Simulation summary

Phosphorus replacing sulfur in CuGa<sub>5</sub>S<sub>8</sub> (space group No. 216) was studied in a hydrogen-like model (on r²SCAN's band mass) (remark: a hydrogen-like estimate), where its dopant acceptor level above the valence-band top equals 0.06 eV and its defect's deepest level, from the nearer band edge equals 0.06 eV.
Li on Zn's site in Zn2SiO4 (space group Pbca) was studied in r²SCAN, against HSE06's band edges, where its dopant acceptor level above the valence-band top equals 1.46 eV.